the (110) TaAl surface [#123] (film thickness 11.9 Å) was studied in SCAN (remark: doubtful: it includes the strain energy of another functional's geometry), where its specific surface energy equals 2.31 J/m².
ordered Rb0.5K0.5Cu3S2 [#8] was studied in PET-MAD-S 1.6 (machine-learned potential), where its aggregate shear-wave velocity VS equals 2.131 km/s and its elastic Debye temperature θD equals 269.0 K.
Within DFT-PBE, the (110) Ti2ReRu surface [#225] (film thickness 6.6 Å) is found to have a density of states within about 0.2 eV of the Fermi energy of 1.195 states/eV per atom.
Within DFT (LDA), the (0001) quartz-type GeO2 surface (film thickness 5.7 Å) is found to have an ionization potential (IP) of 8.44 eV.
the (100) Ni4As3Bi surface [#44] (film thickness 7.3 Å) was studied in DFT (r2SCAN), where its WF equals 4.84 eV.
the (100) FeMoSi2 surface [#4] (film thickness 14.0 Å) was studied in DFT-PBEsol, where its density of states within about 0.2 eV of the Fermi energy equals 0.826 states/eV per atom, its spin polarisation of the electronic states near the Fermi level equals -1.52 % and its largest local spin magnetic moment μ_spin equals 1.488 μ_B.
breithauptite (NiSb) [#194] was studied in DFT (r2SCAN), where its density of states within about 0.2 eV of the Fermi energy equals 0.486 states/eV per atom and its mean Fermi speed equals 6.379 10⁵ m/s.
Within DFT-PBEsol, an Al dopant on a Cr site in rutile CrO2 (1/8 substitution) is found to have a density of states within about 0.4 eV of the Fermi energy of 0.387 states/eV per atom, a spin polarisation of the electronic states near the Fermi level of 98.61 %, a total magnetization of the cell of 13 μ_B and a largest local spin magnetic moment μ_spin of 2.001 μ_B.
Within DFT-PBE, a Fe dopant on a Ni site in NiAl [#166] (+1.6% (0001) biaxial strain ({111} of the parent cubic lattice), 1 out of 16 replaced) is found to have a substitution energy of 0.70 eV.
Within rev-vdW-DF2, a neutral Se-on-Mo antisite in TiMoSe2Te2 [P3m1] (24-atom cell, from the pure elements) is found to have an E_f of 3.86 eV.
A neutral missing Ge atom (site 2 of 3) in ordered Ge0.75Si0.25 [#2] (32-atom simulation cell) was studied in DFT-PBEsol, where its mean outward NN displacement Δr around the defect equals -0.379 Å and its maximum host-atom displacement equals 0.446 Å.
Within hybrid DFT (HSE06), the (001) surface of TiGeO4 [I41/a] (10.2 Å film) is found to have an ionization potential (IP) of 8.32 eV.